First-principles data

Crystal, Space group, System, Theory, Remark, Result
CsCdAl2As3, Ama2, -, DFT (r2SCAN), -, net magnetic moment 0.00 μB per atom
BaAlSi, No. 129, -, DFT (r2SCAN), -, largest atomic moment 0.07 μB; magnetisation 0.06 T; size of the spin polarisation at Fermi level 9 %
Cs₂Cu₃InTe₄, No. 15, -, r²SCAN+rVV10, -, formation energy -0.58 eV per atom
NiGa2, Fm-3m, -, DFT (r2SCAN), -, net magnetic moment 0.00 μB per atom
wurtzite ZnS, P63mc, -, "r²SCAN's harmonic phonons, and in part a learned potential's expansion of a structure that it relaxed and DFT didn't", -, "zero-point shift of the gap, with r2SCAN's phonons -130 meV; shift of the gap at 300 K from the static crystal's, with r2SCAN's phonons -241 meV; change of the gap with temperature near 300 K, with r2SCAN's phonons -0.569 meV/K"
Tl₂ReO₅, No. 143, -, DFT (r2SCAN), -, volume 19.4 Å³ per atom
Cu₂SiO₃, No. 38, -, "the study of doping limits (r²SCAN, against HSE06's band edges)", -, n-type doping limit below the conduction-band bottom 1.31 eV
Hg₂CdZnS₄, No. 3, neutral missing zinc atom, DFT (r2SCAN), -, change of the net moment by a vacancy 0.00 μB
Bi3OTe3, P63/m, "neutral Bi vacancy, Bi-rich", r²SCAN+rVV10, -, formation energy -0.15 eV
Sr₂FeTiO₆, No. 123, -, r²SCANh, the magnetic order is undecided, largest atomic moment 3.41 μB; magnetisation 0.40 T; lead of parallel spins over the best other order 1 meV per magnetic atom
Sc7ThN8, Fm-3m, -, DFT (r2SCAN), -, formation energy -2.03 eV per atom
Cs4Rb10Si4Te3F24, R-3m, -, DFT (r2SCAN), -, density 3.51 g/cm³; energy above competing phases 8 meV/atom; cohesive energy 4.24 eV/atom